Computed values

Task: estimate the optB88-vdW//rev-vdW-DF2 result for the reaction Ru(C2H5)(Cp)* → Ru(C2H5)* + (Cp)* on Ru(10-11) (remark: the same calculation in rev-vdW-DF2 missed its lab check; an adsorbate's ring lies on the surface, and has nearly left its metal; the barrier may be too low, as DFT didn't follow the whole path).
Answer: transition-state energy relative to the adsorbed reactant 0.13 eV

Q: What does HSE06 at r²SCAN's lattice give for the hafnium-aluminum pair (Hf_Si–Al_Si) in low quartz (silica) (charge 0, C1 symmetry, local vibrational mode: the only one, mostly of atoms other than the defect's Al, in a phonon gap) (remark: its lab check passed, but had no case like this)?
A: The harmonic vibrational frequency is 1043 cm⁻¹.

Q: What does PBEsol ΔSCF on r²SCAN+rVV10 geometries give for an N atom (bonded to 2 C and Al) of intact adsorbed Al(NMe2)3 on bare CoSi2(111), ending in a Si-Co-Si trilayer (coverage 0.91 per nm²) (remark: its lab check passed, but had no case like this; the hole is probably overscreened in this small cell)?
A: The N 1s core-level binding energy (CLBE, Fermi-level reference, aligned to one measured peak) is 397.84 eV.

Q: What does HSE06 ΔSCF on r²SCAN+rVV10 geometries give for an O atom (bonded to C and Si, and to Hf of the surface; one of 3 alike) of intact adsorbed Si(OEt)4 on bare m-HfO2(-111) surface (0.76 nm⁻² coverage) (remark: its lab check passed, but had no case like this)?
A: The BE(O 1s) relative to E_vac of the surface prior to adsorption (single-line experimental calibration) is 537.82 eV and the O 1s relative binding energy (substrate line set to zero) is 2.33 eV.

Task: estimate the r2SCAN result for an O atom (bonded to 3 Ga; 3.23 Å from the defect) at an O vacancy (charge 0; the missing O was bonded to 3 Ga; nearest metals Ga at 1.5 Å, Ga at 1.5 Å, Ga at 2.0 Å, Ga at 3.2 Å and Zn at 3.3 Å) in gallium zinc oxide (amorphous, 5 Ga per 1 Zn) (remark: such values missed their lab check; a learned potential made the glass).
Answer: NQCC C_Q for ¹⁷O 4.87 MHz and η (EFG) 0.29

Q: What does r2SCAN give for interstitial N at the Frank partial of vacancy type in Si (silicon) [Fd-3m] (Burgers vector 1/3⟨111⟩, line along ⟨110⟩, fault plane (111), core structure: 5/7 ring, with every atom fourfold, one defect per 15.4 Å of line) (remark: not checked against measurements)?
A: The charge transition level ε(+1/0) in the bulk, relative to the VBM is 0.24 eV and the charge transition level ε(0/-1) in the bulk, relative to the VBM is 0.57 eV.

Task: estimate the r²SCAN-D4/SMD//B3LYP-D4 result for the aqueous cleavage of the Si-N bond of Si(SiH3)2(NH2)-NHSiH3 (a cluster model of silicon-rich nitride) by HF (3 further explicit waters, etchant at 1 mol/L, an alternative to the lowest path found, associative path) (remark: this method missed its lab check; rough, as a constrained structure stands in for a saddle; ωB97M-V's Si-N barriers are far below those from measured etch rates).
Answer: Gibbs free energy barrier at 25 °C (largest rise from the reactants or any preceding minimum) 68.8 kJ mol⁻¹

Task: estimate the PBEsol result for Nb diffusion along the Σ17 (530)[001] symmetric tilt grain boundary in bcc Mo (remark: the same calculation in r2SCAN missed its lab check; may depend on the cell's width).
Answer: activation energy in the easiest direction minus the bulk value -1.18 eV and difference between grain-boundary and bulk activation energies plus segregation energy (lowest-barrier direction) -1.35 eV

Task: estimate the r²SCAN+rVV10 result for a single Sb adatom on bare β-Si3N4(0001) (remark: this method missed its lab check on barriers; the surface is metastable, as it has a lower form).
Answer: ΔE_hop, easy direction 1.557 eV

Task: estimate the harmonic transition-state theory on rev-vdW-DF2 result for the reaction Rh(C2H4)2(Cp)* → Rh(cyclo[CCHCHCHCH])(C2H4)2* + H* on Rh(211) precovered with 7.9 O per nm² (lateral cell area: 1.78 nm²) (remark: this method missed its lab check on clean surfaces' barriers; the layer rearranges into a higher form than its reference, and a lower one may exist; an adsorbate's ring lies on the surface, and has nearly left its metal; an adsorbed state may be short-lived; the barrier may be too high, as the path starts above the reactants' lowest state; may be too fast, as any rise to the separated fragments isn't counted).
Answer: log10 k_fwd (s⁻¹) at 200 °C 3.7, log10 k_fwd (s⁻¹) at 300 °C 5.4 and log10 k_fwd (s⁻¹) at 400 °C 6.5

Task: estimate the RPBE ΔSCF on r²SCAN+rVV10 geometries result for a surface Cu atom (bonded to 9 Cu, and to N of the adsorbate; 0.2 Å above the adsorbate-free surface's top heavy atom; one of 2 alike) beside the adsorbed product of the step Ta(NMe2)5 → Ta(NMe2)4* + NMe2* on bare Cu(111) (coverage 1.14 per nm²) (remark: its lab check passed, but had no case like this; the product may have lower forms).
Answer: Cu 2p3/2 core-level binding energy (CLBE, Fermi-level reference, aligned to one measured peak) 932.45 eV and Cu 2p3/2 relative binding energy (substrate line set to zero) -0.36 eV

Task: estimate the TASK result for a C dangling bond (backed by three Si, a C adatom over a second-layer C) with added NH2 near the interface of SiO2 on the polar faces of 4H-SiC (depth 0.4 Å in a-SiO2 from interface 1, on Si-face 4H-SiC (0001)) (remark: one site in one model; shallow levels aren't counted; a lower structure may be missing; the passivant also bonds to other atoms; the defect moves or rebonds away from this site; its depth differs with its charge).
Answer: most stable defect charge state at the valence-band edge of 4H-SiC 2 e and stable charge state at the CBM of 4H-SiC 0.00 e

Task: estimate the B3LYP-D4/C-PCM result for the third transition state in the aqueous cleavage of the Si-Si bond of Si(SiH3)(OH)2-SiH3 (a cluster model of silicon) by HF (6 further explicit waters, etchant at 1 mol/L, associative path; at this point: H transfer).
Answer: d(Si–Si) for the bond to the leaving group 4.170 angstrom and unsigned wavenumber of the imaginary mode 484 cm⁻¹

Task: estimate the r²SCAN-D4/SMD//B3LYP-D4 with no outer waters result for the aqueous conversion of [Fe(C3H2O4)2(H2O)2]²⁻ (octahedral, quintet, ligand bound by 4 carboxyl O) to [Fe(C3H2O4)2]²⁻ (tetrahedral, quintet, ligand bound by 4 carboxyl O) (balanced by liquid water; ligand, in any protonation state: malonate) (remark: not checked against measurements).
Answer: standard free energy change ΔG° at 25 °C 11.8 kJ mol⁻¹

Q: What does HSE06 on r²SCAN geometries give for an O atom (bonded to 3 Ga and 1 Zn at 1.95 to 2.09 Å) in gallium zinc oxide (amorphous, 2 Ga per 1 Zn) (defect-free quenched configuration #5) (remark: such values missed their lab check; a learned potential made the glass)?
A: The NQCC C_Q for ¹⁷O is 2.02 MHz.

Task: estimate the PBEsol result for the band of the antisymmetric deformation of CH3 bonded to C (4 modes per cell) at the reacting site before the step O-AlMe(OiPr)* + H2O → O-Al(OH)(OiPr)* + CH4 (earlier: AlMe2(OiPr) monomer binds at O-H and loses Me as CH4) on a-InGaZnO4 terminated by OH at an areal density of 6.9 nm⁻² (A_cell = 1.2 nm²) (remark: such values missed their lab check in r2SCAN+rVV10; one small patch, and a learned potential made the glass).
Answer: intensity-weighted ⟨ν̃_harm⟩ 1421 cm⁻¹